DFT results

With r²SCAN+rVV10, we obtain for the removal of one surface atom as AlF3(g) on initially bare (0001) surface of α-Al₂O₃ after O → 2 F exchange at 5.1 O sites per nm² (1.37 nm² slab cell) (remark: not checked against measurements; an upper bound) an E_rem, lowest value among the sites found, any ligands sourced from the surface of 4.21 eV.
With rev-vdW-DF2//r²SCAN+rVV10, we obtain for the removal of one surface atom as H2O(g) on amorphous HfO₂ with 6.7 OH/nm² after adsorption of 6.7 HCl/nm² (1.20 nm² slab cell) (remark: not checked against measurements; a rebuilt layer, which a real surface needn't reach; an upper bound; one patch of a glass that a learned potential made) an E_rem, lowest value among the sites found, any ligands sourced from the surface of 0.66 eV.
Calculations on the removal of one surface atom as SiF4(g) on initially bare Si0.5Ge0.5(100), with buckled dimers (p(2×2)), after adsorbing 6.5 F per nm² (1.23 nm² cell) with rev-vdW-DF2//r²SCAN+rVV10 (remark: not checked against measurements; a rebuilt layer, which a real surface needn't reach; an upper bound; one random arrangement of the alloy) yield an E_rem, lowest value among the sites found, any ligands sourced from the surface of 1.28 eV.
With RPBE//r²SCAN+rVV10, we obtain for the removal of one surface atom as SiF4(g) on Si(111):Cl, one Cl on each top Si atom, after substituting F for 7.8 Cl per nm² (1.15 nm² slab cell) (remark: not checked against measurements; an upper bound) an E_rem, lowest value among the sites found, any ligands sourced from the surface of 3.88 eV.
Calculations on the removal of one surface atom as TiF4(g) on rearranged form of fluorinated rutile TiO2(110), with terminal F and bridging F, after replacing 3.5 O per nm² by 2 F each (1.15 nm² slab cell) with RPBE//r²SCAN+rVV10 (remark: not checked against measurements; a rebuilt layer, which a real surface needn't reach; an upper bound; sensitive to the slab's thickness) yield an E_rem, lowest value among the sites found, any ligands sourced from the surface of -0.13 eV.
Calculations on the removal of one surface atom as InBr3(g) on initially bare a-InGaZnO₄ after replacement of 6.0 O/nm² with Br (2 Br per O replaced) (1.16 nm² slab cell) with rev-vdW-DF2//r²SCAN+rVV10 (remark: not checked against measurements; a rebuilt layer, which a real surface needn't reach; an upper bound; one patch of a glass that a learned potential made) yield an E_rem, lowest value among the sites found, any ligands sourced from the surface of 2.93 eV.
With rev-vdW-DF2//r²SCAN+rVV10, we obtain for the removal of one surface atom as CuH(g) on Cu(111) slab, initially bare, with H surface coverage of 9.1 atoms per square nanometre (0.66 nm² slab cell) (remark: not checked against measurements; an upper bound) an E_rem, lowest value among the sites found, any ligands sourced from the surface of 3.65 eV.
With rev-vdW-DF2//r²SCAN+rVV10, we obtain for the removal of one surface atom as Ag(g) on initially bare Ag(111), after adsorbing 4.6 I per nm² (0.86 nm² cell) (remark: not checked against measurements; an upper bound) an E_rem, lowest value among the sites found, any ligands sourced from the surface of 3.10 eV.
With RPBE//r²SCAN+rVV10, we obtain for the removal of one surface atom as GaCl3(g) on rearranged form of bare β-Ga2O3(010), after adsorbing 15.3 HCl per nm² (1.37 nm² cell) (remark: not checked against measurements; a rebuilt layer, which a real surface needn't reach; an upper bound) an E_rem, lowest value among the sites found, any ligands sourced from the surface of 0.25 eV.
With HSE06//r²SCAN+rVV10, we obtain for the removal of one surface atom as InCl(g) on initially bare InP(110), after adsorbing 0.7 HCl per nm² (1.47 nm² cell) (remark: not checked against measurements; an upper bound) an E_rem, lowest value among the sites found, any ligands sourced from the surface of 2.53 eV.
Calculations on the removal of one surface atom as RuO4(g) on initially bare Ru(0001), after adsorbing 23.8 O per nm² (0.76 nm² cell) with r²SCAN+rVV10 (remark: not checked against measurements; a rebuilt layer, which a real surface needn't reach; an upper bound; r2SCAN+rVV10's magnetism here may be an artefact) yield an E_rem, lowest value among the sites found, any ligands sourced from the surface of 2.66 eV.
Calculations on the removal of one surface atom as Ge(g) on O-covered Ge(100) at 18.8 O atoms/nm², starting from the clean p(2×2) buckled-dimer surface (1.28 nm² slab cell) with HSE06//r²SCAN+rVV10 (remark: not checked against measurements; a rebuilt layer, which a real surface needn't reach; an upper bound) yield an E_rem, lowest value among the sites found, any ligands sourced from the surface of 3.99 eV.
Calculations on the removal of one surface atom as AlH3(g) on Al(110) slab, initially bare, with H surface coverage of 17.8 atoms per square nanometre (0.90 nm² slab cell) with rev-vdW-DF2//r²SCAN+rVV10 (remark: not checked against measurements; a rebuilt layer, which a real surface needn't reach; an upper bound) yield an E_rem, lowest value among the sites found, any ligands sourced from the surface of 1.72 eV.
With HSE06//r²SCAN+rVV10, we obtain for the removal of one surface atom as SiF4(g) on restructured a-SiO₂ with F after adsorption of 2.8 HF molecules per nm² (1.45 nm² slab cell) (remark: not checked against measurements; a rebuilt layer, which a real surface needn't reach; an upper bound; one patch of a glass that a learned potential made) an E_rem, lowest value among the sites found, any ligands sourced from the surface of 1.26 eV.
With r²SCAN+rVV10, we obtain for the removal of one surface atom as AlCl3(g) on RuAl (110) surface, bare before adsorption, with 4.0 × 10¹⁴ Cl atoms/cm² adsorbed (1.00 nm² slab cell) (remark: not checked against measurements; an upper bound; r2SCAN+rVV10's magnetism here may be an artefact) an E_rem, lowest value among the sites found, any ligands sourced from the surface of 4.82 eV.
Calculations on the removal of one surface atom as CF4(g) on 4H-SiC(0001), with one H on each top Si atom, after replacing 12.2 H per nm² by F (0.98 nm² slab cell) with r²SCAN+rVV10 (remark: not checked against measurements; a rebuilt layer, which a real surface needn't reach; an upper bound; on the hexagonally stacked one of this polytype's two terraces) yield an E_rem, lowest value among the sites found, any ligands sourced from the surface of 15.28 eV.
Calculations on the removal of one surface atom as NH3(g) on AlN(10-10) slab with 6.5 HBr per nm² adsorbed on its originally bare surface (0.93 nm² slab cell) with rev-vdW-DF2//r²SCAN+rVV10 (remark: not checked against measurements; an upper bound) yield an E_rem, lowest value among the sites found, any ligands sourced from the surface of 3.56 eV.
With HSE06//r²SCAN+rVV10, we obtain for the removal of one surface atom as H2O(g) on (-111) surface of monoclinic ZrO₂, bare at first, then loaded with 3.0 HCl per nm² (1.33 nm² slab cell) (remark: not checked against measurements; an upper bound) an E_rem, lowest value among the sites found, any ligands sourced from the surface of 1.63 eV.
With RPBE//r²SCAN+rVV10, we obtain for the removal of one surface atom as Ni(g) on NiAl (110) surface, bare before adsorption, with 17.3 × 10¹⁴ H atoms/cm² adsorbed (0.92 nm² slab cell) (remark: not checked against measurements; an upper bound) an E_rem, lowest value among the sites found, any ligands sourced from the surface of 4.82 eV.